InGaZnO4 (P2/m), W on In's site next to interstitial O, with its cations ordered, on the In site with 6 O neighbours at a mean 2.19 Å, net spin 0 μB at charge +3 and 1 μB at charge +2, in a metastable form at charge +2 by HSE06 hybrid DFT (remark: one charge is never the lowest (negative U); such values missed their lab check) → emission FWHM at 0 K for hole capture in charge state +2 0.40 eV